First-principles data

Formula & Symmetry & System & Method & Remark & Result \\
\hline
bare Mo(110) surface & - & ordered monolayer of the thiol C12H26S (R-SH → RS* + ½ H2, R = dodecyl), 1-molecule cell, 4.77 molecules/nm² & rev-vdW-DF2 & this kind of calculation missed its lab check; such tilts were far too large & tail tilt angle θ from the surface normal 34 degrees \\
amorphous SiO₂ with 4.1 OH/nm² & - & MoOCl4 adsorbed on a full inhibitor layer of trimethoxy(propyl)silane (bound by Si(nPr)(OMe)3 + H* → SiC5H13O2* + CH4O; 2.8 per nm²), in-plane cell area 1.45 nm² & rev-vdW-DF2//r²SCAN+rVV10 & not checked against measurements; one patch of a glass that a learned potential made; the slab has a lower form & adsorption energy of the intact molecule, negative when bound -0.48 eV \\
gas-phase reaction AsEt3 → AsHEt2 + C2H4 & - & - & PBE0-D3(BJ) & - & magnitude of the imaginary vibrational frequency at the first-order saddle point 1097 cm-1; dTS(C-H), breaking bond 1.381 Å; dTS(As-C), breaking bond 2.655 Å; interatomic distance between arsenic and hydrogen in the transition state, for the bond that forms 1.789 Å \\
host O atom near the interface of a-Al₂O₃ on a-InGa₃Zn₂O₈ & - & 1.9 Å into the amorphous Al2O3 from interface 1, total charge +1, reaction: O-H → H on another O, sought towards the channel's middle & HSE06 + transition-state theory with a kT/h prefactor & one path at one site in one model; may include a change elsewhere in the stack; not checked against measurements & log10 of the ZPE-corrected forward rate constant in s⁻¹ at 125 °C 1.5; log10 of the ZPE-corrected forward rate constant in s⁻¹ at 400 °C 6.4; log10 of the reverse-reaction rate per second with zero-point vibrational energy correction, 125 °C 6.1; log10 of the reverse-reaction rate per second with zero-point vibrational energy correction, 400 °C 9.1 \\
gaseous CuF & - & name: copper monofluoride & ωB97M-V//ωB97X-D3(BJ) & the double hybrid and the other functionals disagree; may be wrong, to judge by measurements & vertical ionization potential 10.45 eV \\
reaction SiC* → C* + Si* on Si-terminated Mo3Si(110) & - & - & RPBE//rev-vdW-DF2 & - & activation energy (Ea) relative to the adsorbed reactant state 0.85 eV \\
the reaction C2H5* → CH3CH* + H* on Co(0001) & - & - & harmonic transition-state theory on RPBE//rev-vdW-DF2 & - & log10 of the forward rate constant in s⁻¹ at 200 °C 9.5; log10 of the forward rate constant in s⁻¹ at 300 °C 10.2; log10 of the forward rate constant in s⁻¹ at 400 °C 10.7; base-10 logarithm of the per-site reverse rate constant in s⁻¹ at 300 °C and unit coverages 7.7 \\
transition state for the gas-phase silylation reaction Al(CH₃)₃ + Si₂H₆ → Al(SiH₃)(CH₃)₂ + SiH₃CH₃ & - & on the singlet surface & ωB97X-D3(BJ) & - & imaginary frequency ν‡ (absolute value) 333 cm-1; Al···Si separation in the additional bonding contact between the reactants 2.61 Å; Mayer bond order of the extra aluminum–silicon bond connecting the two reactant fragments 0.32; Σq_Hirshfeld (atoms of reactant 1) 0.01 e \\
NO adsorbed on Ru(0001) in the presence of 1.3 preadsorbed ethylbenzene molecules per nm² & - & 1.59 nm² cell, PhEt: ethylbenzene & r²SCAN+rVV10//rev-vdW-DF2 & the same calculation in rev-vdW-DF2 missed its lab check on clean surfaces; the clean surface's cell may differ in width & shift in adsorption energy vs. the clean surface (positive if weaker) -0.18 eV \\
gas-phase reaction Zr(NCO)(NMe2)3 → Zr(NMe2)3 + NCO & - & - & a collision-limit estimate on ωB97M(2)//PBE0-D3(BJ) & not checked against measurements & common logarithm of an upper bound on the high-pressure-limit rate constant in s⁻¹ at 200 °C -40.2; common logarithm of an upper bound on the high-pressure-limit rate constant in s⁻¹ at 300 °C -29.9; common logarithm of an upper bound on the high-pressure-limit rate constant in s⁻¹ at 400 °C -22.7 \\
O₂ on O-terminated TiN(111), with 1 ML O in the next-layer N sites and 1/3 of the O atoms capped by H & - & molecularly adsorbed at 1.08 per nm² & rev-vdW-DF2 & not checked against measurements; an idealized termination; at best metastable, as a reacted form is lower in r2SCAN+rVV10; a bond of the surface opens & binding energy to the surface (negative if bound) -2.24 eV \\
Cu(111) with its terrace covered by 1.1 I per nm² & - & etch step *Cu + *I → CuI(g) (the Cu is an adatom, and takes I from the terrace), 0.88 nm² slab cell & rev-vdW-DF2//r²SCAN+rVV10 & not checked against measurements; a higher saddle may lie on the way & energy barrier 0.04 eV; barrier for the reverse step, starting from the adsorbed products 0.12 eV; overall activation barrier including product desorption (maximum energy increase from any state to a subsequent one) 2.58 eV \\
an isolated pair of neutral Ne and As atoms & - & lowest electronic state found, head-on collision, by centre-of-mass energy & scalar-relativistic PBE0 & not checked against measurements & turning-point distance for a collision energy of 1 eV 2.190 Å; turning-point distance for a collision energy of 3 eV 1.810 Å; turning-point distance for a collision energy of 10 eV 1.380 Å; turning-point distance for a collision energy of 30 eV 1.114 Å; turning-point distance for a collision energy of 100 eV 0.868 Å; turning-point distance for a collision energy of 300 eV 0.653 Å \\
low-density a-InGaZnO₄ model with ρ = 5.24 g·cm⁻³ & - & O atom (bonded to 2 In and 1 Ga; 2.67 Å from the defect) at an O vacancy (charge +2; the missing O was bonded to 1 Ga and 3 Zn; nearest metals Zn at 1.8 Å, Ga at 2.0 Å, Zn at 2.8 Å, Zn at 2.8 Å and In at 3.5 Å) & DFT-r2SCAN & such values missed their lab check; a learned potential made the glass; includes a lasting rearrangement of the glass & electric quadrupole coupling constant C_Q of the O-17 nucleus 5.47 MHz; asymmetry parameter η of the electric field gradient tensor 0.58 \\
the reaction Ir(EtCp)(cod)* → Ir(cyclo[C(CHCH3)CHCHCHCH])(cod)* + H* on Ir(111) precovered with 7.4 O per nm² & - & 1.61 nm² cell, cod: 1,5-cyclooctadiene & optB88-vdW//rev-vdW-DF2 & the same calculation in rev-vdW-DF2 missed its lab check on clean surfaces' barriers; includes a transfer of charge that depends on the cell, and is probably overstated & activation energy (Ea) relative to the adsorbed reactant state 1.32 eV \\
hydroxylated monoclinic HfO2(-111), with 2.3 terminal OH and 2.3 bridging OH per nm² & - & C atom (bonded to H, O and C, and to O of the surface) of intact adsorbed butanal, coverage 0.76 per nm² & r²SCAN+rVV10 & a bond of the surface opens & C–H bond length 1.10 Å; C–O bond length 1.37 Å; interatomic distance between bonded C atoms 1.52 Å; bond length between adsorbate C and surface O 1.46 Å; Δz above the uppermost heavy atom of the adsorbate-free surface 0.4 Å \\
non-crystalline In-Ga oxide of metal composition In:Ga = 1:1 & - & In atom (neighbours O at 2.11, 2.17, 2.20, 2.22, 2.22 and 2.22 Å; nearest metal Ga at 3.02 Å; 5.08 Å from the defect) at an O vacancy (charge +1; the missing O was bonded to 1 In and 2 Ga; nearest metals Ga at 1.8 Å, Ga at 1.9 Å, In at 2.3 Å, In at 3.5 Å and Ga at 3.6 Å) & DFT-r2SCAN & a learned potential made the glass; this form is never the stable one in HSE06 & integrated s spin density within the atom's PAW sphere 0.002 electrons; p component of the local spin magnetization in the PAW sphere 0.001 electrons; atomic d spin population ρd within the PAW radius 0.001 electrons \\
elementary step Al(N(CH₃)₂)Cl₂* ⟶ AlCl₂* + N(CH₃)₂* on Al/Sc-terminated Al₃Sc(111) & - & - & harmonic transition-state theory on optB88-vdW//rev-vdW-DF2 & the same calculation in rev-vdW-DF2 missed its lab check on barriers & log10 of the forward rate constant in s⁻¹ at 200 °C 4.7; log10 of the forward rate constant in s⁻¹ at 300 °C 6.3; log10 of the forward rate constant in s⁻¹ at 400 °C 7.4; base-10 logarithm of the per-site reverse rate constant in s⁻¹ at 300 °C and unit coverages 8.7; log10 of the reactive uptake coefficient per gas-surface collision at T = 300 °C 0.0 \\
gaseous IrOBr3 & - & name: tribromooxoiridium & ωB97M-V//ωB97X-D3(BJ) & - & Br(4p) character of the hole left by vertical ionisation 50 %; Ir(5d) character of the hole left by vertical ionisation 40 %; O(2p) character of the hole left by vertical ionisation 10 %; r_rms of the orbital vacated on vertical ionisation 2.0 Å \\
reaction SiH₂(NCO)(g) + e⁻ → SiH(NCO)⁻(g) + H(g) & - & - & r²SCAN-D4//ωB97X-D3(BJ) & not checked against measurements & thermodynamic threshold (T = 0 K) 1.36 eV \\
SiHCl₃ on unpassivated NiSi(010) in Pnma notation (short axis = b) & - & coverage 0.89 per nm², reacted: split into SiHCl2 (on Ni and Si) and Cl (on Si), 1 Si-Cl bond opened & vdW-DF2 & not checked against measurements; the thin slab distorts; the surface is metastable, as it has a lower form; other products may be lower & reactive adsorption energy relative to the gas-phase molecule (negative = exothermic) -1.17 eV \\
the gas-phase dissociative ionization e⁻ + tBuCHO → (CH3)2CCHO + CH3⁺ + 2 e⁻ & - & parent molecule: 2,2-dimethylpropanal & PBE0-D3(BJ)//ωB97X-D3(BJ) & - & thermodynamic threshold (T = 0 K) 12.95 eV \\
Σ5 (310)[001] symmetric tilt GB in CsCl-type NiAl with Mo on Al sites & - & 3.86 solutes per nm² of boundary & r²SCAN + Landauer transport & this method missed its lab check on pure metals' clean boundaries; may not be converged & ΔRA relative to the clean boundary 0.492 fΩ m²; specific resistance 1.07 fΩ m²; electron reflection coefficient R (mean) 51.6 %; specific Landauer conductance (per unit area) 0.4838 ×10¹⁵ S/m² \\
gas-phase reaction Co(Me-amd)2 → Co(Me-amd)(CH3) + CH3NCNCH3 & - & Me-amd: N,N'-dimethylacetamidinate & transition-state theory on ωB97M(2)//PBE0-D3(BJ) with Lindemann falloff & the same calculation in ωB97M-V missed its lab check on main-group rates; the saddle lies below the separated products; a ground state's spin is unsure; a bond opens before this saddle, over an unknown barrier & log10(k_max / s⁻¹) at 300 °C in 100 Pa N₂, with k_max an upper bound on the rate constant -7.9 \\
reaction (Cp)* → cyclo[CCHCHCHCH]* + H* on Al-terminated γ-TiAl(110) & - & - & harmonic transition-state theory on r²SCAN+rVV10//rev-vdW-DF2 & the same calculation in rev-vdW-DF2 missed its lab check on barriers; the slab's lower magnetic state isn't used & log10 of the forward rate constant in s⁻¹ at 200 °C 3.2; log10 of the forward rate constant in s⁻¹ at 300 °C 4.9; log10 of the forward rate constant in s⁻¹ at 400 °C 6.0; base-10 logarithm of the per-site reverse rate constant in s⁻¹ at 300 °C and unit coverages 3.9 \\
LiPdGa2 & Fm-3m & r2SCAN structure & PBEsol + Boltzmann transport with a constant mean free path & the same calculation in r2SCAN missed its lab check & ordinary RH at 295 K (low-field limit, negative if electron-like) 0.803 ×10⁻¹⁰ m³/C \\
third transition structure along the Si–N scission pathway for the aqueous reaction of HF with silicon nitride modeled as a SiF₃-NH₂ cluster & - & 3 further explicit waters, etchant at 1 mol/L, associative path; at this point: Si-O forms & B3LYP-D4/C-PCM & - & silicon–nitrogen separation along the bond to the leaving group 1.900 Å; imaginary frequency (absolute value) 77 cm-1; d(Si–O) of the forming bond 3.068 Å; angle of the bond being formed to the leaving-group bond 68 degrees \\
MoP (molybdenum monophosphide) & P6̄m2, #187 & substrate-free layer, 1.11 nm thick, parallel to the (0001) plane, 7 atomic planes, Mo termination on each side, ordered O adsorption on the top surface at 5.5 atoms nm⁻², [11̄00] transport at 300 K & DFT-r2SCAN & not checked against measurements & ballistic conductance per unit width at E − EF = -0.2 eV 9.81 G₀/nm; ballistic conductance per unit width at E − EF = -0.1 eV 8.83 G₀/nm; ballistic conductance per unit width at E − EF = +0.1 eV 6.23 G₀/nm; ballistic conductance per unit width at E − EF = +0.2 eV 6.21 G₀/nm \\
slab model of the tetragonal ZrO₂ (001) surface (P42/nmc, free-standing, 2 cation layers) & - & 2 adsorbed H₂O per face per 26 Å² surface unit cell, indices based on a 3.6 × 3.6 × 5.2 Å unit cell & PBEsol on r²SCAN+rVV10 geometries & not checked against measurements; the film left that phase as it relaxed, and what it became depends on the search & slab energy in excess of the bulk crystal and free H₂O at 0 K, divided by the total area of both surfaces -0.263 J/m2; total energy referenced to the bulk monoclinic (P21/c) crystal and isolated H₂O molecules at T = 0 K -133.7 meV per cation \\
substrate-free Hf₀.₅Zr₀.₅O₂ film with a thickness of 8 cation layers, cut parallel to the (101) plane of the polar Pca21 crystal & - & polar axis c, Hf and Zr in alternate planes, at +3% biaxial strain, with 1 × (OH⁻ added on the positive face and H⁺ added on the negative face) per 39 Å² cell & PBEsol on r²SCAN+rVV10 geometries & not checked against measurements; sensitive to the arrangement of H & E_vac(P+ face) − E_vac(P− face) 1.46 eV \\
zinc-blende carborundum & - & H_C, neutral, off-center H, 1 unpaired electron, defect concentration 1×10²⁰ cm⁻³ & PBEsol (partly with r²SCAN force constants) + T-matrix and Boltzmann transport & the same calculation in r2SCAN missed its lab check; leaves out scattering by the defect's spin or reorientation; may not be converged in the phonon mesh; from a small supercell, whose images affect the defect strongly & phonon thermal conductivity at 300 K with the defect's mass mismatch but unchanged force constants 456 W/m·K; phonon thermal conductivity at 300 K with defect-induced force-constant changes but no mass difference 167 W/m·K \\
gas-phase dissociation TeCl(NEtMe)⁻ → TeCl + NEtMe⁻ & - & - & ωB97M-V//ωB97X-D3(BJ) & not checked against measurements & dissociation energy D_0 2.84 eV \\